First-principles data

* monoclinic HfO2 in P21/c, no. 14, substitutional Br on the O site (BrO), on O bonded to 3 Hf at 2.08 Å on average, magnetization 1 μB per cell at charge +4 and 0 μB per cell at charge +3: DD-r2SCAN (remark: it has rearranged away from the named sites; one charge is never the lowest (negative U); the host also self-traps holes; from an extrapolated curve; such barriers missed their lab check, and real ones can be far lower) Marcus capture barrier (hole capture at charge +3) 0.10 eV
* 4H-SiC in P63mc, no. 186, C vacancy (VC), at the k site of C, total magnetic moment 0 μ_B for q = +2 and 1 μ_B for q = +1: DD-r2SCAN (remark: the carrier changes its orbital on the way; such barriers missed their lab check, and real ones can be far lower) Marcus capture barrier (electron capture at charge +2) 0.56 eV, classical capture barrier from the configuration-coordinate curves (hole capture at charge +1) 0.55 eV, Marcus capture barrier (hole capture at charge +1) 0.57 eV
* diamond cubic Si in Fd-3m, interstitial Nb, net spin 2 μB at charge +1 and 1 μB at charge 0: hybrid DFT (HSE06) (remark: the carrier changes its orbital on the way; such barriers missed their lab check, and real ones can be far lower) Marcus capture barrier (electron capture at charge +1) 0.69 eV, Marcus capture barrier (hole capture at charge 0) 0.81 eV
* β-Si3N4 in P63/m, no. 176, silicon–nitrogen divacancy (VSi–VN), on N bonded to 3 Si at 1.73 Å on average, magnetization 2 μB per cell at charge +1 and 1 μB per cell at charge 0: DD-r2SCAN (remark: the carrier changes its orbital on the way; such barriers missed their lab check, and real ones can be far lower) Marcus capture barrier (hole capture at charge 0) 0.12 eV
* wurtzite GaN in P63mc, Nb on Ga's site, net spin 0 μB at charge +2 and 1 μB at charge +1: DD-r2SCAN (remark: such barriers missed their lab check, and real ones can be far lower) Marcus capture barrier (electron capture at charge +2) 0.08 eV, classical capture barrier from the configuration-coordinate curves (hole capture at charge +1) 1.31 eV, Marcus capture barrier (hole capture at charge +1) 1.27 eV
* alpha-quartz SiO2, substitutional As on the Si site (AsSi), total magnetic moment 0 μB for q = +1 and 1 μB for q = 0: hybrid DFT (HSE06) (remark: one charge is never the lowest (negative U); other motions may carry the capture; such barriers missed their lab check, and real ones can be far lower) Marcus capture barrier (electron capture at charge +1) 0.05 eV